Simulation summary

- orthorhombic LaMg2Ga6 (space group Immm): r2SCAN elastic constant C44 24.5 GPa, elastic constant C55 24.9 GPa, elastic constant C66 44.0 GPa
- monoclinic Pb(SeO3)2 (space group P21/c): r2SCAN electron effective mass m* 0.74 m_0
- HfZr3Sb2 (space group P-4m2): r2SCAN mean interband ε″ (800–2500 nm) 29
- monoclinic NOBr (space group P21/c): r2SCAN+rVV10 dNN(N–O) 1.11 Å, dNN(N–Br) 2.45 Å